DFT results

tetragonal SrTiO₃ [I4/mcm], ruthenium on the titanium site, 1 in 8 by r²SCAN+D3(BJ)-ATM → net spin magnetic moment per cell 2 μB, largest on-site spin moment 1.250 μB
rhombohedral ScCuO₂, calcium on the scandium site, 1 in 7 by r²SCAN → net spin magnetic moment per cell 1 μB, largest on-site spin moment 0.136 μB